Simulation summary

[r2SCAN shifted to the HSE06 gap] rhombohedral PmCoH₆ (R3̄m) (remark: 4f levels left out): onset of direct absorption at 1 per μm = 3.54 eV, computed onset above band gap = 0.88 eV, onset of direct absorption at 10 per μm = 3.88 eV, direct absorption at 589 nm = 0.00 per μm, efficiency of an ideal solar cell 0.5 μm thick by direct absorption = 0.8 %
[r2SCAN+rVV10] Ag5NpCl12 (P-1): net magnetic moment = 0.00 μB per atom
[r2SCAN+rVV10] CaMgSb (I4/mmm): elastic constant (C11) = 90.3 GPa, elastic constant (C12) = 38.2 GPa, elastic constant (C13) = 17.3 GPa, elastic constant (C33) = 103 GPa, elastic constant (C44) = 27.6 GPa, elastic constant (C66) = 48.0 GPa
[r2SCAN] Zr3NbAl12 (P4mm): permittivity at 633 nm (ε1) = 4.9, permittivity at 633 nm (ε2) = 29
[r2SCAN] cubic Co₇Zn (Fm3̄m): formation energy = 0.05 eV per atom
[r2SCAN] MnPtAuZn (P4mm): plasma frequency = 4.25 eV, rms Fermi velocity = 6.34 ×10⁵ m/s, resistivity times mean free path = 18.8 ×10⁻¹⁶ Ω m², lowest plasma frequency = 3.90 eV, highest plasma frequency = 4.42 eV, resistivity times mean free path along best axis = 17.7 ×10⁻¹⁶ Ω m²
[r2SCAN] tetragonal Ba₂MgPd₄In₃ (P4̄m2): computed band gap = 0.00 eV
[r2SCAN] orthorhombic Sr₂AgZn₃ (Fmmm): resistivity times mean free path along worst axis = 17.1 ×10⁻¹⁶ Ω m²
[r2SCAN+rVV10] CuIn3As2Se2 (P-4m2): band centre from the Fermi level (filled shells, As 4s) = -11.11 eV, electrons per atom (filled shells, As 4p) = 3.8, band centre from the Fermi level (filled shells, As 4p) = -3.10 eV, electrons per atom (filled shells, Se 4p) = 4.6, band centre from the Fermi level (filled shells, Se 4p) = -3.50 eV
[HSE06] trigonal Ba₃CaTc₂O₉ (P3̄m1): computed band gap = 1.40 eV
[r2SCAN] YMg3Pd (P21/m): shear modulus = 21.1 GPa, Young's modulus = 56.1 GPa, Poisson ratio = 0.33, density = 3.99 g/cm³, hydrostatic bulk modulus = 54.1 GPa, universal anisotropy index = 2.1
[r2SCAN] monoclinic Ca₃Ir₂Si₄ (C2/m): absorption of a small sphere in water (400 to 700 nm) = 16 μm²/μm³, absorption of a small sphere in water (700 to 1350 nm) = 7.4 μm²/μm³